Simulation summary

crystal  space group  system  method  result
cubic AlN  F-43m, No. 216  electrons  r2SCAN + SOC  thermopower at 300 K for a doping level of 1e+18 cm⁻³ -464 μV K⁻¹; thermopower at 300 K for a doping level of 1e+19 cm⁻³ -269 μV K⁻¹; thermopower at 300 K for a doping level of 1e+20 cm⁻³ -103 μV K⁻¹; thermopower at 300 K for a doping level of 1e+21 cm⁻³ -25 μV K⁻¹
monoclinic TeS2O8  C2/m, No. 12  electrons  HSE06 + SOC  thermopower at 300 K for a doping level of 1e+18 cm⁻³ -511 μV K⁻¹; thermopower at 300 K for a doping level of 1e+19 cm⁻³ -315 μV K⁻¹; thermopower at 300 K for a doping level of 1e+20 cm⁻³ -138 μV K⁻¹; thermopower at 300 K for a doping level of 1e+21 cm⁻³ -40 μV K⁻¹
orthorhombic MgGe2Se3  Immm, No. 71  holes  HSE06 + SOC  thermopower at 300 K for a doping level of 1e+18 cm⁻³ 379 μV K⁻¹; thermopower at 300 K for a doping level of 1e+19 cm⁻³ 190 μV K⁻¹; thermopower at 300 K for a doping level of 1e+20 cm⁻³ 60 μV K⁻¹
tetragonal Zn2TiO4  -  holes  HSE06 + SOC  thermopower at 300 K for a doping level of 1e+18 cm⁻³ 717 μV K⁻¹; thermopower at 300 K for a doping level of 1e+19 cm⁻³ 519 μV K⁻¹; thermopower at 300 K for a doping level of 1e+20 cm⁻³ 321 μV K⁻¹; thermopower at 300 K for a doping level of 1e+21 cm⁻³ 137 μV K⁻¹